First-principles data

Within r2SCAN, an ordered alloy with Al on 1 of 8 Ga sites in GaN (P63mc) (wurtzite structure, neutral Ga7AlN8 cell of symmetry P3m1, in shear on (10-10) along [-12-10], other stresses relaxed) (remark: not checked against measurements; earlier instabilities weren't tested) is found to have an ideal shear strength (first peak of the true stress) of 20.8 GPa, an engineering shear strain at the peak stress of 28 % and a change in the ideal shear strength from the pure host's of 0.3 %. Rh (Fm-3m) (in shear on (001) along [100], other stresses relaxed) was studied in RPBE (remark: the same calculation in r2SCAN missed its lab check), where its ideal shear strength (first peak of the true stress) equals 16.7 GPa.